DFT results

At the r²SCAN+rVV10 level, the band of the Si-O stretch of O bonded to Ga and Si (mixed with the Ga-O stretch of O bonded to Ga and Si; one mode per cell) at the reacting site after the step O-H* + SiMe3(NMe2) → O-SiMe3* + HNMe2 on amorphous InGaZnO4 with 6.9 OH/nm² (A_cell = 1.2 nm²) (remark: not checked against measurements; one small patch, and a learned potential made the glass; the product may have lower forms) shows an IR intensity per cell with the field normal to the surface of 65 km/mol.
At the rev-vdW-DF2//r²SCAN+rVV10 level, the etch step (*O)2(*SiCl)SiCl + Cl(g) → (*O)(*SiCl)SiCl2 + *O• (Cl• breaking the Si-O back bond, from the Si side; O inserted in two of its back bonds) on silicon (100)-(2×1) with a single chlorine on each dimer atom (A = 1.18 nm² per surface cell) (remark: r2SCAN+rVV10 missed its lab check on barriers; a lower path may exist; any barrier to the etchant's arrival is left out; its electronic state is in doubt; other bonds change too; semilocal DFT tends to lower or remove radicals' barriers; the saddle covers only a later part of the step; without the halogen atom's spin-orbit coupling) shows a transition state energy with respect to the separated reactants of -0.98 eV.
According to LAK on r²SCAN geometries, a Ga atom (bonded to 4 O at 1.80 to 1.88 Å) in amorphous In-Ga-Zn oxide (In:Ga:Zn = 2:1:3) (defect-free, quenched sample 7) (remark: such values missed their lab check; a learned potential made the glass) has a ⁷¹Ga QCC (C_Q) of -13.3 MHz.
According to r²SCAN, the Mo_W-H_i complex in 2H-tungsten(IV) selenide [#194] (2H polytype, at the measured lattice, charge +1, Cs symmetry, atom: the defect's H, with 3 W as neighbours) has an Einstein wavenumber ν̃_E in the stiffest direction with the remaining atoms held fixed of 1351 cm⁻¹, a middle principal Einstein frequency of the atom with the rest of the lattice held fixed of 1344 cm⁻¹ and a ν̃_E (softest axis, all other atoms fixed) of 790 cm⁻¹.
At the r²SCAN + T-matrix and Boltzmann transport level, the Co_Zn defect in wurtzite zinc(II) oxide [#186] (1 × 10^20 defects per cm^3, each with charge +1 and 4 unpaired electrons, no scattering by free carriers, mean over crystal directions) (remark: this method missed its lab check on dopants that give free carriers; the defect's scattering is probably a little low; leaves out scattering by the defect's spin or reorientation; the change in the bonds probably reaches beyond the atoms calculated) shows a lattice thermal conductivity at 300 K with defect scattering from force-constant changes only of 43.6 W/(m K).
At the r²SCAN on r²SCAN+rVV10 geometries level, intact adsorbed hexafluoroacetylacetone (enol) on clean Pt(111) surface (coverage = 0.94/nm2) shows a work function (WF) of the surface with the adsorbed species of 5.86 eV.
According to r²SCAN-D4/SMD//B3LYP-D4 with 12 explicit outer waters, the reaction [Cu(NO3)(H2O)5]⁺ ⇌ [Cu(NO3)(OH)(H2O)3] + H2O + H⁺ in aqueous solution (ligand, in any protonation state: nitrate) (remark: the same calculation in ωB97M-V/SMD missed its lab check; the method's mean absolute error on like measurements is 2.6 log units) has a pK_a at 25 °C of 1.7.
At the r²SCAN+rVV10 level, diamond(111), with one H on each top C atom, after adsorbing 2.3 HF per nm² (A = 0.88 nm² per surface cell) (remark: a rebuilt layer, which a real surface needn't reach; from a provisional projection) shows an ICOHP(H-F), mean for added H bonded to 1 F of -9.30 eV and an average covalent bond order ICOBI between H and F for newly added H bonded to 1 F of 0.66.
According to optB88-vdW//rev-vdW-DF2, BH3* → BH2* + H* on Mo(321) precovered with 16.2 B/nm² (lateral cell area: 1.11 nm²) (remark: not checked against measurements; the search may have missed a lower arrangement of the layer) has a surface reaction energy ΔE, each adsorbate in its own cell of 0.06 eV.
According to r²SCAN+rVV10, the band of the S-H stretch of SH bonded to Mo (one mode per cell) at the reacting site after the step O-MoCl4* + H2S → O-MoCl3(SH)* + HCl (earlier: MoCl5 binds at O-H and loses Cl as HCl) on alpha-cristobalite SiO2 (101) surface carrying 4.9 × 10¹⁴ single silanols/cm² (A_cell = 1.6 nm²) (remark: not checked against measurements; the product may have lower forms) has an IR intensity per cell with the field normal to the surface of 0.0 km/mol.
At the HSE level, the S_P-V_In complex in zinc-blende indium(III) phosphide (charge 0, spin 1, about Cs symmetry, nucleus: P with 3 In at 2.52 to 2.53 Å, 3.99 Å from the atom with the most spin) (remark: the ground state is unsure; the isotropic part lacks core polarization) shows a ³¹P A-tensor principal component of least magnitude of 102 MHz, a ³¹P principal hyperfine coupling constant (intermediate in magnitude) of 103 MHz and a ³¹P principal hyperfine coupling constant (largest in magnitude) of 128 MHz.
According to rev-vdW-DF2, monolayer SnSe2 on a polar monolayer of α-In2Se3-type Al2Se3 (1×1 on 1×1 cells, the polar layer strained to fit, the polar layer's dipole towards SnSe2, which lies on its fourfold side) (remark: not checked against measurements; rough, as the gap is nearly or fully closed) has a vacuum-to-vacuum electrostatic potential step (top minus bottom) of 1.325 V.
At the r²SCAN level, a Zn atom (bonded to 5 O; 2.81 Å from the defect) at an O vacancy with one H 2.7 Å away (charge -1; as H on metal; the missing O was bonded to 1 In and 3 Zn; the metals nearest to the vacant site are Zn at 1.6 Å, Zn at 1.8 Å, In at 2.0 Å, Zn at 2.2 Å and Zn at 3.1 Å) in amorphous In-Ga-Zn oxide (In:Ga:Zn = 5:1:6) (remark: such values missed their lab check; a learned potential made the glass; it may ionize in a larger cell; metals trap two of the electrons, and in HSE06 such forms are almost never as stable as charge +1) shows a ⁶⁷Zn quadrupolar coupling constant C_Q of 28.2 MHz and an electric-field-gradient (EFG) asymmetry η of 0.33.
At the LAK on r²SCAN geometries level, the 36 In atoms in amorphous In-Ga mixed oxide with a molar In-to-Ga ratio of 1:1 (defect-free, melt-quenched sample 6) (remark: such values missed their lab check, which had only other elements; a learned potential made the glass) shows an overall mean magnitude of the ¹¹⁵In NMR quadrupolar coupling C_Q of 216 MHz, a mean abs(C_Q) of ¹¹⁵In (19 sites, In–O CN = 5) of 223 MHz and a mean abs(C_Q) of ¹¹⁵In (15 sites, In–O CN = 6) of 200 MHz.
At the r²SCAN level, O bound to the Mo vacancy in molybdenum hemicarbide (Mo2C) [#60] (remark: not checked against measurements; the lowest interstitial has a host atom off its site, which may take a high barrier to reach; in the undisturbed crystal it would dissolve less, bind to vacancies more strongly and perhaps move faster; a lower form may have been missed) shows a log₁₀ cv for 50% O trapping at 100 °C (cv in vacancies per host atom) of -16.4, a log₁₀ cv for 50% O trapping at 400 °C (cv in vacancies per host atom) of -9.2 and a log₁₀ cv for 50% O trapping at 800 °C (cv in vacancies per host atom) of -5.8.
According to LC-ωPBE-D3(BJ)/SMD//B3LYP-D4, the aqueous oxidation of the Si-Ge bond of SiH(GeH3)2-GeH3 (a cluster model of SiGe) by ClO⁻ (3 further explicit waters, etchant at 1 mol/L, multistep oxidation) (remark: this method missed its lab check; only the oxidant's O transfer was searched, and its Cl transfer may be much faster; ωB97M-V's barriers for Ge and SiGe are far above those from measured etch rates) has a free energy of activation ΔG_act (25 °C, max. rise from reactants or any prior minimum) of 90.6 kJ mol⁻¹ and a common logarithm of the transition-state theory (TST) rate per bond per second in 1 molar etchant at 25 °C of -3.1.
At the GGA-PBEsol level, diffusion of the pair of substitutional Zr and a vacancy on Al sites along the Σ3 (112)[1-10] symmetric tilt grain boundary in L12 Al3Sc (remark: not checked against measurements) shows an energy of the defect at the boundary minus that of the same defect in bulk Al3Sc of -2.22 eV.
According to RPBE on r²SCAN geometries, the recoil ejection of AlF from the surface of rearranged form of amorphous Al2O3 with F, then modified (O replaced by 2 F: 1.8 per nm²) (AlF kicked as a whole normal to and out of the surface, 1 Al-O and 3 Al-F bonds to the surface, Al lying 1.46 Å below the top atom, 1.11 nm² lateral cell, 0 K) (remark: not checked against measurements; a learned potential made the glass) has a single-point removal energy of neutral AlF with no geometry optimization of 10.72 eV.
At the HSE level, the Ca_Hf-W_Hf complex in monoclinic hafnium dioxide [#14] (charge -1, spin 1/2, about C1 symmetry, nucleus: Hf with 7 O at 2.04 to 2.23 Å, 3.41 Å from the atom with the most spin) (remark: hardly checked against measurements for such a metal; the isotropic part lacks core polarization) shows a hafnium-177 hyperfine interaction tensor eigenvalue closest to zero of 23.7 MHz, an intermediate-magnitude principal value of the ¹⁷⁷Hf hyperfine tensor of 24.5 MHz and a ¹⁷⁷Hf HFC principal value Aii (greatest in magnitude) of 26.5 MHz.
At the optB88-vdW//rev-vdW-DF2 level, CH3CH2I* → C2H5* + I* on Ru(0001) precovered with 1.3 cod nm⁻² (1.59 nm² cell, cod: 1,5-cyclooctadiene) (remark: the same calculation in rev-vdW-DF2 missed its lab check on clean surfaces' barriers; further bonds break past the saddle) shows an activation energy (Ea) relative to the adsorbed reactant state of 0.15 eV and a reverse reaction barrier with respect to separately adsorbed products of 1.66 eV.
According to PBEsol on HSE06 geometries, an O vacancy (charge -1; spin moment 1 μB; 2.5 Å into the monoclinic HfO2 from the interface; nearest its centre are Hf at 1.9 Å, Hf at 2.1 Å and Hf at 2.2 Å) in a stack of m-HfO2(001) on a-SiO2 (remark: atoms' shifts narrowly missed their lab check; one small model of the interface) has an initial-state O 1s BE with the defect minus that without it, for one atom 3.5 Å from the defect center of -0.27 eV, an initial-state ΔBE(O 1s) due to the defect (single atom, lower ΔBE of 2 site types 3.7 Å from defect center) of -0.36 eV, an initial-state O 1s core-level shift (CLS) in binding energy due to the defect for a single atom at 3.7 Å from its centre (higher in value of 2 inequivalent sites there) of -0.25 eV and an initial-state O 1s BE with the defect minus that without it, for one atom 3.8 Å from the defect center of -0.27 eV.
According to r²SCAN, carbon substituted for oxygen near the interface of amorphous Al2O3 with the (001) face of bixbyite In2O3 (located in bixbyite-type In2O3 at a distance of 6.2 Å from interface 1) (remark: one site in one model; a metastable level in HSE06; includes a wider rearrangement of the stack; the same calculation in HSE06 missed its lab check) has an ε(+3/+2) above EV of bixbyite In2O3 of 1.56 eV.
At the PBEsol on HSE06 geometries level, O on P's site next to S on P's site in zinc-blende GaP [F-43m] (charge +1, spin 1/2, about Cs symmetry, nucleus: O with 3 Ga at 2.00 to 2.01 Å, part of the defect, 2.84 Å from the atom with the most spin) (remark: this charge is never the stable one) shows a ¹⁷O isotropic hyperfine coupling constant of -145 MHz, an A_dip(¹⁷O) (A∥ = A_iso + 2A_dip) of -8.67 MHz, a ¹⁷O NQCC of 5.78 MHz and a N↑ − N↓ in the atom's Voronoi cell of 0.102 electrons.
According to HSE, Sr on Hf's site next to Sr on Hf's site in HfZrO4 [Pc] (an ordered alloy, in its lowest form at each charge) (remark: not checked against measurements) has a formation energy change ΔE_form at the VBM for defect charge -2 and a -1.5% hydrostatic change in cell volume of 561 meV, a formation energy change ΔE_form at the VBM for defect charge -2 and a +1.5% hydrostatic change in cell volume of -545 meV, a strain-induced shift in formation energy under -2% in-plane biaxial strain on (001), q = -2, EF = E_VBM of 853 meV, a strain-induced shift in formation energy under +2% in-plane biaxial strain on (001), q = -2, EF = E_VBM of -876 meV, a change in defect formation energy at -1% strain under uniaxial stress along [100], charge state -2, Fermi level at the VBM of 133 meV and a change in defect formation energy at +1% strain under uniaxial stress along [100], charge state -2, Fermi level at the VBM of -140 meV.
According to r²SCAN+rVV10 on rescaled rev-vdW-DF2 geometries, subsurface interstitial N under the Si-terminated C49-TiSi2(021) surface (axes a < c < b, 1.2 N atoms/nm², most stable site up to 2.37 Å deep) (remark: the same calculation in rev-vdW-DF2 missed its lab check on pure metals; the real surface would probably be partly covered by its own adatoms) has a N absorption energy E_abs referenced to gas-phase NH3 − 3/2 H2 (negative values are exothermic) of 1.28 eV and an energy relative to adsorbed N of 1.66 eV.
At the ωB97X-D3(BJ) level, gaseous WO2(NEt2)2 (name: bis(diethylamido)dioxotungsten) shows a Hirshfeld atomic charge of W of 0.78 e, a q_Hirshfeld per O atom of -0.38 e and a Hirshfeld charge on each diethylamido ligand of 0.00 e.
According to RPBE//rev-vdW-DF2, the decomposition of surface-bound C2H6 to 2 surface-bound CH3 fragments on the Ir(100) facet (remark: only an estimate, as no saddle converged) has an energy of the activated complex relative to the reactant in the gas phase of 1.94 eV.
At the HISS level, a Si vacancy with added 4 H near the interface of pseudomorphic Si0.75Ge0.25 on Si(001) (3.4 angstroms inside the silicon from interface 1) (remark: one site in one model; shallow levels aren't counted) shows an equilibrium defect charge state across the full band gap of Si0.75Ge0.25 of 0.00 e.
According to LAK ΔSCF on r²SCAN geometries, a Zn atom (neighbours O at 1.90, 1.92 and 2.12 Å; H at 1.73 Å; nearest metal In at 2.77 Å; 1.73 Å from the defect) at an O vacancy holding one H (charge -1; as H on metal; the missing O was bonded to 1 In and 3 Zn; nearest metals Zn at 1.7 Å, Zn at 1.9 Å, In at 2.1 Å, Zn at 2.6 Å and Zn at 2.9 Å) in amorphous In-Zn mixed oxide with a molar In-to-Zn ratio of 1:5 (remark: not checked against measurements; a learned potential made the glass; it may ionize in a larger cell; metals trap two of the electrons, and in HSE06 such forms are almost never as stable as charge +1; without the cell's charged background, about 0.2 eV higher per unit of positive charge) has a ΔEB(Zn 2p) with respect to the pristine-film Zn average of 0.02 eV.
According to ωB97M-V/SMD//B3LYP-D4, OH⁻ attack on a WO2(OH)-OWO2OH cluster representing WO3 with W–O bond rupture in aqueous medium (hydrolysis in 1 M etchant with 6 extra explicit solvent waters) (remark: this method missed its lab check; the change with temperature is unreliable; the metal has fewer neighbors than in many solids, so may react far more easily than its film; the metal may hold too few waters; ωB97M-V's barriers on metals are below measured ones; forms with a further bridge, which can be much lower, were left out) has a free energy of activation ΔG_act (80 °C, max. rise from reactants or any prior minimum) of 37.0 kJ mol⁻¹ and a common logarithm of the transition-state theory (TST) rate per bond per second in 1 molar etchant at 80 °C of 7.4.
According to LAK on r²SCAN geometries, the 60 In atoms in amorphous 10:1:1 indium-gallium-zinc oxide (defect-free, melt-quenched sample 6) (remark: such values missed their lab check, which had only other elements; a learned potential made the glass) has an overall mean magnitude of the ¹¹⁵In NMR quadrupolar coupling C_Q of 209 MHz, a mean abs(C_Q) of ¹¹⁵In (25 sites, In–O CN = 5) of 211 MHz and a mean abs(C_Q) of ¹¹⁵In (32 sites, In–O CN = 6) of 204 MHz.
At the ωB97M-V/C-PCM//B3LYP-D4 level, NH4⁺-assisted cleavage by F⁻ of the Ge–Si bond in a GeH2(OH)-SiH3 cluster representing SiGe in water (associative route in 1 M pre-associated etchant with 3 extra explicit solvent waters) (remark: this method missed its lab check) shows a complexation free energy at 25 °C (reactant complex minus separated reactants) of 25.8 kJ mol⁻¹, a free energy of intermediate 1 (adduct) at 25 °C with respect to the separated reactants of 32.5 kJ mol⁻¹, a ΔG(IM2) relative to isolated reactants (bond cleaved, new group on central atom, T = 25 °C) of 129.8 kJ mol⁻¹, a free energy of the H-transfer transition state TS3 relative to the isolated reactants at 25 °C of 136.5 kJ mol⁻¹ and a ΔG of the product complex vs. separated reactants (25 °C) of 13.4 kJ mol⁻¹.